Computed values

We ran DFT (r2SCAN) on the (001) TaNb₁₁ surface [Immm, #71] (film thickness 4.9 Å) and found that its mean nearest-neighbour distance is 2.738 Å, its slab thickness between the outermost nuclei is 2.901 Å and its shortest interatomic contact is 2.735 Å.
We ran DFT (r2SCAN) on the (110) surface of Ag2CuIn4 [C2/m] (12.2 Å film) and found that its mean nearest-neighbour distance is 2.673 Å, its slab thickness between the outermost nuclei is 11.45 Å and its shortest interatomic contact is 2.622 Å.
When the (101) surface of MgZrN2 [I41/amd] (16.0 Å film) is calculated with DFT (r2SCAN), the mean nearest-neighbour distance is 2.153 Å, the slab thickness between the outermost nuclei is 14.77 Å and the shortest interatomic contact is 2.060 Å.
We ran DFT (r2SCAN) on the (001) surface of LaRhBN [P4/nmm] (22.4 Å film) and found that its mean nearest-neighbour distance is 1.928 Å, its slab thickness between the outermost nuclei is 20.01 Å and its shortest interatomic contact is 1.440 Å.
We ran DFT-PBEsol on the (110) surface of Fe3Co2Ni3 [P4mm] (3.4 Å film) and found that its mean nearest-neighbour distance is 2.361 Å, its slab thickness between the outermost nuclei is 1.865 Å and its shortest interatomic contact is 2.288 Å.
When the (001) Co₄Pt₃ surface [I4/mmm, #139] (film thickness 12.5 Å) is calculated with DFT (r2SCAN), the mean nearest-neighbour distance is 2.520 Å, the slab thickness between the outermost nuclei is 10.38 Å and the shortest interatomic contact is 2.449 Å.
We ran r2SCAN+rVV10 on a sheet of Mo2SeTe3 [Cm] (1 layer) and found that its mean nearest-neighbour distance is 2.625 Å, its out-of-plane distance between the outermost atoms is 3.668 Å, its unit cell dimension a is 3.478 Å and its length of lattice vector b is 6.020 Å.
When a sheet of Hf₂TiTe₆ [C2/m, #12] (2-layer-thick film) is calculated with r2SCAN+D3(BJ), the mean nearest-neighbour distance is 2.826 Å, the out-of-plane distance between the outermost atoms is 10.51 Å and the average interlayer distance d is 6.947 Å.
When the (100) surface of Pt2NiZn [I4/mmm] (5.8 Å film) is calculated with DFT (r2SCAN), the mean nearest-neighbour distance is 2.604 Å, the slab thickness between the outermost nuclei is 4.123 Å and the shortest interatomic contact is 2.572 Å.
We ran DFT (r2SCAN) on the (010) CoSi surface [P2₁/c, #14] (film thickness 8.7 Å) and found that its mean nearest-neighbour distance is 2.267 Å, its slab thickness between the outermost nuclei is 7.262 Å and its shortest interatomic contact is 2.225 Å.
We ran DFT (r2SCAN) on the (100) CsGaP surface [Immm, #71] (film thickness 7.7 Å) and found that its mean nearest-neighbour distance is 2.648 Å, its slab thickness between the outermost nuclei is 9.388 Å and its shortest interatomic contact is 2.096 Å.
When the (110) TiFeCuAl surface [F4̄3m, #216] (film thickness 12.4 Å) is calculated with DFT-PBEsol, the mean nearest-neighbour distance is 2.477 Å, the slab thickness between the outermost nuclei is 10.40 Å and the shortest interatomic contact is 2.339 Å.
We ran DFT-PBEsol on a (110) film of CoPt5 (about 8 Å thick ({100} on the underlying cubic axes), with Ir for the outermost Co) and found that its mean nearest-neighbour distance is 2.651 Å, its out-of-plane distance between the outermost atoms is 5.794 Å and its nearest-neighbour distance from a substitution site to the rest of the slab is 2.585 Å.
When the (101̄0) ScTi₃In₃ surface [P6₃/m, #176] (film thickness 14.2 Å) is calculated with DFT (r2SCAN), the mean nearest-neighbour distance is 2.809 Å, the slab thickness between the outermost nuclei is 13.54 Å and the shortest interatomic contact is 2.698 Å.
When the (101̄1) ScFe₆Ge₆ surface [P6/mmm, #191] (film thickness 7.5 Å) is calculated with DFT (r2SCAN) (remark: not the ground state), the mean nearest-neighbour distance is 2.498 Å, the slab thickness between the outermost nuclei is 6.484 Å and the shortest interatomic contact is 2.439 Å.
We ran DFT-PBEsol on a (101) film of Ag₂In (parent-cubic {610} orientation, thickness of about 8 Å, with replacement of the outermost indium by gold) and found that its mean nearest-neighbour distance is 2.791 Å, its out-of-plane distance between the outermost atoms is 6.962 Å and its nearest-neighbour distance from a substitution site to the rest of the slab is 2.712 Å.
When the (110) surface of TiAuCuIn [F-43m] (6.8 Å film) is calculated with DFT (r2SCAN), the mean nearest-neighbour distance is 2.713 Å, the slab thickness between the outermost nuclei is 5.149 Å and the shortest interatomic contact is 2.640 Å.
When the (001) LiBeN surface [P2₁/c, #14] (film thickness 7.1 Å) is calculated with hybrid DFT (HSE06), the mean nearest-neighbour distance is 1.676 Å, the slab thickness between the outermost nuclei is 6.806 Å and the shortest interatomic contact is 1.483 Å.
When the (110) surface of Pd8In [I4/mmm] (5.9 Å film) is calculated with DFT (r2SCAN), the mean nearest-neighbour distance is 2.767 Å, the slab thickness between the outermost nuclei is 3.947 Å and the shortest interatomic contact is 2.763 Å.
We ran DFT (r2SCAN) on the (11-20) surface of TaNbC [P3m1] (4.7 Å film) and found that its mean nearest-neighbour distance is 2.098 Å, its slab thickness between the outermost nuclei is 2.974 Å and its shortest interatomic contact is 2.065 Å.
When the (100) PdCrO₄ surface [I4₁md, #109] (film thickness 9.5 Å) is calculated with DFT (r2SCAN), the mean nearest-neighbour distance is 1.847 Å, the slab thickness between the outermost nuclei is 8.778 Å and the shortest interatomic contact is 1.666 Å.
When a (010) film of Hf₂TiIrO₈ (t_film ≈ 10 Å, surface ∥ parent {110}_tet, S replacing the outermost O) is calculated with DFT-PBEsol, the mean nearest-neighbour distance is 1.988 Å, the out-of-plane distance between the outermost atoms is 10.62 Å and the nearest-neighbour distance from a substitution site to the rest of the slab is 2.245 Å.
We ran DFT-PBEsol on the (010) surface of CsHgFCl2 [P21/m] (11.2 Å film) and found that its mean nearest-neighbour distance is 2.411 Å, its slab thickness between the outermost nuclei is 9.267 Å and its shortest interatomic contact is 2.067 Å.
When a sheet of MoVSe2Te2 [Pm] (1 layer) is calculated with r2SCAN+rVV10, the mean nearest-neighbour distance is 2.571 Å, the out-of-plane distance between the outermost atoms is 3.417 Å, the unit cell dimension a is 3.427 Å and the length of lattice vector b is 5.994 Å.